DFT results

Calculations on rhombohedral barium titanate in #160 with DFT-PBE (remark: doubtful: it includes the strain energy of another functional's geometry) yield an energy relative to the P4mm structure of -2.36 meV/atom.